Calculated properties

When CaLa2VO6 (R-3) is calculated with r2SCAN+U, the electron density-of-states effective mass is 8.3 m0, the NC (300 K) is 6e+20 cm⁻³, the energy of the next same-spin conduction band above the lowest conduction band is 0.00 eV, the spin splitting between the conduction band edges is 0.67 eV, the mh* is 21 m0 and the hole DOS effective mass is 19 m0. We ran r2SCAN on Cs2ReClF5 (I4mm) and found that its electron density-of-states effective mass is 31 m0, its NC (300 K) is 4.4e+21 cm⁻³, its energy of the next same-spin conduction band above the lowest conduction band is 0.00 eV, its hole DOS effective mass is 22 m0, its effective density of states in the valence band at 300 K is 2.6e+21 cm⁻³ and its energy separation to the next valence band of the same spin is 0.09 eV. We ran r2SCAN on TlCr5S8 (C2/m) and found that its electron density-of-states effective mass is 5.6 m0, its NC (300 K) is 3.3e+20 cm⁻³, its energy of the next same-spin conduction band above the lowest conduction band is 0.01 eV, its mh* is 1.9 m0, its hole DOS effective mass is 2.7 m0 and its effective density of states in the valence band at 300 K is 1.1e+20 cm⁻³. We ran r2SCAN+rVV10 on BaZnMnSe3 (Cmcm) and found that its electron density-of-states effective mass is 0.68 m0, its NC (300 K) is 1.4e+19 cm⁻³, its energy of the next same-spin conduction band above the lowest conduction band is 0.25 eV, its mh* is 1.0 m0, its hole DOS effective mass is 1.6 m0 and its effective density of states in the valence band at 300 K is 5.2e+19 cm⁻³. When HgAuF5 (P-1) is calculated with r2SCAN+rVV10, the electron density-of-states effective mass is 0.49 m0, the NC (300 K) is 8.5e+18 cm⁻³, the energy difference between the first and second conduction bands is 0.59 eV, the mh* is 1.5 m0, the hole DOS effective mass is 1.7 m0 and the effective density of states in the valence band at 300 K is 5.6e+19 cm⁻³. When Cs2Rb3NpO6 (C2/m) is calculated with r2SCAN, the electron density-of-states effective mass is 37 m0, the NC (300 K) is 5.6e+21 cm⁻³, the energy difference between the first and second conduction bands is 0.90 eV, the mh* is 3.4 m0, the hole DOS effective mass is 6.1 m0 and the effective density of states in the valence band at 300 K is 3.7e+20 cm⁻³. We ran r2SCAN on Sr3Sc2O5Se (P4/mmm) and found that its electron density-of-states effective mass is 0.90 m0, its NC (300 K) is 2.2e+19 cm⁻³, its energy difference between the first and second conduction bands is 0.00 eV, its mh* is 1.1 m0, its hole DOS effective mass is 9.2 m0 and its effective density of states in the valence band at 300 K is 7e+20 cm⁻³. We ran r2SCAN+rVV10 on Rb2CdGeCl6 (Fm-3m) and found that its electron density-of-states effective mass is 0.79 m0, its NC (300 K) is 1.8e+19 cm⁻³, its energy difference between the first and second conduction bands is 2.59 eV, its mh* is 0.61 m0, its hole DOS effective mass is 2.0 m0 and its effective density of states in the valence band at 300 K is 7.2e+19 cm⁻³.